At the VASP (PBEsol), unrelaxed level, 2 nm of TiN with Σ5(210) boundaries lined with Zr shows a solution energy of copper of 0.0020 eV, a copper migration energy of 0.978 eV and an EGB of 2.16 J/m^2.
At the PBE level, 10 nm of TiN with Σ5(210) boundaries lined with Al and S shows a solution energy of copper of 0.955 eV, a copper migration energy of 0.895 eV and an EGB of -0.677 J/m^2.